Relaxed structures from a DFT study of these cases:
- solid Tl(acac); molecular crystal
- gaseous Tl(acac)

They can include metastable forms, forms that only their symmetry keeps from distorting, and reference structures, such as a clean host or a free molecule. Many lattices were held, and may come from another functional.

The crystal (TlC5H7O2), relaxed in rev-vdW-DF2 with the lattice free:
{"group": "Iba2", "cell": {"a": 11.028, "b": 20.618, "c": 5.473}, "sites": [["C", "8c", 0.102, 0.0816, 0.8626], ["C", "8c", 0.1057, 0.4212, 0.669], ["C", "8c", 0.159, 0.3785, 0.8663], ["C", "8c", 0.1919, 0.1226, 0.7218], ["C", "8c", 0.2491, 0.406, 0.02], ["H", "8c", 0.0071, 0.4256, 0.6976], ["H", "8c", 0.0138, 0.1067, 0.8721], ["H", "8c", 0.0886, 0.0333, 0.7818], ["H", "8c", 0.1183, 0.3974, 0.4906], ["H", "8c", 0.1346, 0.0762, 0.0522], ["H", "8c", 0.1455, 0.4701, 0.6642], ["H", "8c", 0.226, 0.0439, 0.4802], ["O", "8c", 0.1184, 0.3207, 0.8788], ["O", "8c", 0.2083, 0.1805, 0.8012], ["Tl", "8c", 0.1173, 0.2399, 0.2285]]}

A free molecule (5 C, 7 H, 2 O and 1 Tl atoms), relaxed in rev-vdW-DF2:
15
pbc="F F F"
H -0.88 -0.666 -0.822
H -2.632 0.587 1.81
H -2.767 0.233 0.058
H -2.545 1.913 0.643
H 2.226 -0.894 -2.19
H 0.692 -1.803 -1.996
H 2.139 -2.22 -1.023
O -0.136 1.449 1.636
O 2.172 0.091 0.266
Tl 2.196 1.661 2.052
C -0.183 -0.138 -0.171
C -0.76 0.733 0.776
C 1.185 -0.412 -0.379
C -2.269 0.86 0.808
C 1.562 -1.394 -1.467
